Computed values

* TaNbW6 (Imm2), (010)-oriented surface, 9.0 Å film: DFT-HSE06 computed band gap 0.00 eV
* CdSn3Se4 (R-3m), (10-10)-oriented surface, 4.8 Å film: DFT-PBEsol mean distance to the nearest neighbour 2.670 Å, shortest distance between two atoms 2.551 Å
* Ta2Ru3IrAl2 (P4mm), (110)-oriented surface, 6.5 Å film: DFT-r2SCAN work function 4.74 eV
* TiFeSi (Pnma): MACE-MPA-0 (machine-learned potential) lowest optical phonon at the zone centre (negative if imaginary) 110.5 cm⁻¹